DFT results

* MgCuAl in Imma, no. 74: vdW-DF2 Debye characteristic temperature from elastic data 396.2 K
* HfIr<sub>2</sub>In in P4/mmm, no. 123: DFT-PBEsol resistivity ρ at 300 K 8.4 μΩ cm